Calculated properties

| crystal | symmetry | system | lab value | functional | remark | result |
|---|---|---|---|---|---|---|
| CsIO6Pd | #149 | - | - | HSE12+SOC | - | calculated smallest valence-to-conduction band gap at the same k-point 3.848 eV |
| Sc5Si3(101) slab | #140 | 9.5-Å-thick slab | - | HSE06 | doubtful: it includes the strain energy of another functional's geometry | γ_surf 1.3 J m-2 |
| monoclinic Cu2SiS3 | Cc | - | a = 5.29, c = 10.156 Å (low-temperature form, 298 K, on the paper's own axes) | r²SCAN | - | lattice parameter a 6.308 angstrom; b 11.10 angstrom; lattice constant c 6.289 angstrom |
| ZnSnSb2 | I-42d | - | - | PET-MAD-S 1.6 (machine-learned potential) | - | Hill shear modulus 24.22 GPa; Hill-averaged Young's modulus 61.51 GPa; elastic tensor component C11 65.89 GPa; elastic tensor component C12 32.77 GPa; elastic tensor component C13 34.29 GPa; elastic tensor component C33 66.28 GPa |
| CuHf4Ir3 | #139 | nickel substituting for iridium (8-fold site), sublattice concentration 1/12 | - | PET-OMat-S (machine-learned potential) | - | energy of substitution 1.3 eV |
| PtV7 | #139 | tungsten substituting for vanadium (next to 4 Pt and 10 V), sublattice concentration 1/28 | - | BEEF-vdW | - | density of states within about 0.4 eV of the Fermi energy 0.928 states/eV per atom |
| Hf4SiP | P4/mcc | Zr substituting for Hf, 1 in 16 | - | r²SCAN | - | energy of substitution -0.1 eV |
| SrMgZn2F8 | Cmmm | Al substituting for Zn, 1 in 8 | - | MVS | doubtful: a missing or small moment may come from starting with too little spin, or none | calculated maximum gap around the Fermi energy 5.230 eV; calculated energy separation between the highest filled and lowest empty states 0.000 eV |